Simulation summary

At the r2SCAN level, GaIn2Au2 in P63/mmc, no. 194 shows a density ρ of 10.48 g/cm3, a cohesive energy per atom of 3.10 eV per atom and a density of states at the Fermi level of 0.33 per eV per atom. According to r2SCAN, PuNiBa3O6 in R-3c, no. 167 has a density ρ of 7.54 g/cm3, a signed distance to the hull of all other phases (positive above) of 31 meV per atom and a cohesive energy per atom of 5.56 eV per atom. According to r²SCAN+rVV10, Mn2BaP2 in I4/mmm, no. 139 has a density ρ of 4.91 g/cm3 and a cohesive energy per atom of 4.31 eV per atom. At the r2SCAN level, Fe11Co3Rh2 in Pm-3m shows a density ρ of 8.61 g/cm3, a signed distance to the hull of all other phases (positive above) of 30 meV per atom, a cohesive energy per atom of 4.92 eV per atom and a density of states at the Fermi level of 0.45 per eV per atom. At the r2SCAN level, Li2PtPb in R3m shows a density ρ of 10.49 g/cm3, a signed distance to the hull of all other phases (positive above) of 71 meV per atom, a cohesive energy per atom of 3.36 eV per atom and a density of states at the Fermi level of 0.27 per eV per atom. At the r²SCAN+U level, Mo4AlLiO8 in F-43m, no. 216 shows a density ρ of 6.08 g/cm3 and a signed distance to the hull of all other phases (positive above) of 285 meV per atom. According to PBEsol, FeSc5Ge2 in Cmcm, no. 63 has a density ρ of 4.69 g/cm3 and a density of states at the Fermi level of 0.91 per eV per atom. At the r2SCAN level, sodium zinc antimonide (NaZnSb) in P4/nmm, no. 129 shows a density ρ of 4.80 g/cm3, a cohesive energy per atom of 2.11 eV per atom and a density of states at the Fermi level of 0.08 per eV per atom.